Calculated properties

crystal; case; method; remark; pre-reaction complex (PRC) formation energy from the free gas molecule and the empty glass host [eV]
amorphous SiOCN with 11% H (modelled as Si40O40N18C10H14); reaction Si-O + NH3 → Si-NH2 + H-O of one molecule with one Si-O bond, at one 1.64 Å bond picked as typical, with the attacked Si bonded to 4 O, and the leaving O to 2 Si at an angle of 114° to the bond; r2SCAN on r2SCAN+rVV10 geometries; "not checked against measurements; the glass is a bond-switching model"; -0.11
amorphous GeO2; reaction Ge-O + HF → Ge-F + H-O of one molecule with one Ge-O bond, at one 1.73 Å bond picked for a low transition state, with the attacked Ge bonded to 4 O, and the leaving O to 2 Ge at an angle of 130° to the bond; PBE0-D3(BJ) on r2SCAN+rVV10 geometries; "not checked against measurements; a learned potential made the glass"; -0.46